DFT results

* Fe5Co4 (I4/mmm, no. 139), dilute Ga impurity: DFT-r2SCAN solution energy of Ga -0.10 eV, Ga solution enthalpy at saturation 0.20 eV, lattice volume change per dissolved gallium atom 1.8 Å^3
* Co3Ir7 (C2/m, no. 12), dilute Ga impurity: DFT-r2SCAN solution energy of Ga -0.58 eV, Ga solution enthalpy at saturation 0.28 eV, lattice volume change per dissolved gallium atom 3.0 Å^3
* MgNiSi2 (P21/m, no. 11), dilute Ga impurity: DFT-r2SCAN solution energy of Ga 0.16 eV, Ga solution enthalpy at saturation 0.35 eV, lattice volume change per dissolved gallium atom 3.1 Å^3